{"formula": "Mg2Cd2SeTe3", "sg": "Amm2", "xc": "PBEsol", "K0 [GPa]": 41}
{"formula": "SiO2", "sg": "P6322", "case": "Zn substituting for Si, 1 in 12", "xc": "HSEsol", "computed largest energy gap near the Fermi level [eV]": 5.469, "computed ε(lowest unoccupied) − ε(highest occupied) [eV]": 1.134, "total spin magnetic moment of the cell [μ_B]": 2, "largest atomic spin magnetic moment [μ_B]": 0.474, "lab value": "undoped SiO2 (amorphous, fused silica): band gap 8.9 eV"}
{"formula": "CdInAsS", "sg": "R3m", "case": "Zn substituting for Cd, 1 in 7", "xc": "PET-OMat-S (machine-learned potential)", "ΔE_sub [eV]": -0.05}
{"formula": "MgCd2O3", "sg": "Cmc21", "case": "(100) surface, 10.5 Å film", "xc": "PBEsol", "ionization potential (IP) [eV]": 6.01}
{"formula": "WRu₂", "sg": "I4₁/amd", "xc": "r²SCAN+rVV10", "near-Fermi-level density of states (DOS, window half-width ≈ 0.4 eV) [states/eV per atom]": 0.750}
{"formula": "Zr₃TiO₈", "sg": "Cmmm", "xc": "PBEsol", "V/N [Å³ per atom]": 12.1}
{"formula": "Al₅PAsSb₃", "sg": "Imm2", "case": "(010) face, film 8.4 angstroms in thickness", "xc": "HSE12", "E_vac − E_CBM [eV]": 3.97}
{"formula": "InGa₄AlSb₆", "sg": "P2", "case": "substitutional tin impurity at the antimony site (next to 1 Al, 2 Ga and 1 In), 1 of 24 replaced", "xc": "r²SCAN+SOC", "remark": "doubtful: it includes the strain energy of another functional's geometry", "ΔE_sub [eV]": 0.79}